Hf2Si (dihafnium silicide) [I4/mcm] | WC | average DOS within approximately ±0.2 eV of the Fermi level 0.409 states/eV per atom
NbSiC2 [P-4m2] | LDA | average DOS within approximately ±0.2 eV of the Fermi level 0.633 states/eV per atom | Fermi-surface average of v_F 3.540 10⁵ m/s | free-carrier plasma energy averaged over all directions 4.615 eV | in-plane Drude plasma frequency 4.980 eV | c-axis unscreened plasma energy 3.780 eV | bulk resistivity × MFP, directional mean 10.07 10⁻¹⁶ Ω m²
CaPd2P2 [I4/mmm] | GGA-PBEsol | average DOS within approximately ±0.2 eV of the Fermi level 0.359 states/eV per atom | free-carrier plasma energy averaged over all directions 5.080 eV | in-plane Drude plasma frequency 4.452 eV | c-axis unscreened plasma energy 6.146 eV | bulk resistivity × MFP, directional mean 12.94 10⁻¹⁶ Ω m² | in-plane ρλ product 15.99 10⁻¹⁶ Ω m²
TaWMoIr [F-43m] | r²SCAN | average DOS within approximately ±0.2 eV of the Fermi level 0.971 states/eV per atom | Fermi-surface average of v_F 3.815 10⁵ m/s
TiTaW2 [P4mm] | LDA (VWN) | average DOS within approximately ±0.2 eV of the Fermi level 1.097 states/eV per atom | Fermi-surface average of v_F 4.454 10⁵ m/s
Nb3Sb [Pm-3n], under uniaxial strain of -2.4% in the [001] direction | GGA-PBE (remark: doubtful) | average DOS within approximately ±0.2 eV of the Fermi level 0.477 states/eV per atom
Mo3Rh [P-6m2] | GGA-PBEsol | average DOS within approximately ±0.2 eV of the Fermi level 0.993 states/eV per atom | Fermi-surface average of v_F 3.948 10⁵ m/s
damiaoite (PtIn2) | GGA-PBEsol | average DOS within approximately ±0.2 eV of the Fermi level 0.379 states/eV per atom | Fermi-surface average of v_F 11.33 10⁵ m/s | free-carrier plasma energy averaged over all directions 7.855 eV | bulk resistivity × MFP, directional mean 9.363 10⁻¹⁶ Ω m²
SrPd2Ge2 [I4/mmm], keeping the CaPd2Ge2 lattice | r²SCAN | average DOS within approximately ±0.2 eV of the Fermi level 0.536 states/eV per atom
bcc tantalum | r²SCAN | average DOS within approximately ±0.2 eV of the Fermi level 1.252 states/eV per atom | Fermi-surface average of v_F 6.193 10⁵ m/s | free-carrier plasma energy averaged over all directions 8.868 eV | bulk resistivity × MFP, directional mean 4.319 10⁻¹⁶ Ω m² [experiment: plasma energy = 6.2 eV]
hcp silver [P6_3/mmc], under uniaxial strain of +2% in the [1-100] direction | PBE+rVV10L | average DOS within approximately ±0.2 eV of the Fermi level 0.287 states/eV per atom | Fermi-surface average of v_F 12.97 10⁵ m/s | free-carrier plasma energy averaged over all directions 9.041 eV | bulk resistivity × MFP, directional mean 8.333 10⁻¹⁶ Ω m² [experiment: unstrained Ag (Fm-3m): plasma energy = 9.1 eV (Drude model parameter)]
SiTiN2 [R-3m] | vdW-DF-cx | average DOS within approximately ±0.2 eV of the Fermi level 0.152 states/eV per atom | Fermi-surface average of v_F 3.933 10⁵ m/s